{"formula": "SrFeAlO4", "sg": "No. 12", "xc": "r2SCAN+U+rVV10", "E_form [eV/atom]": -2.64}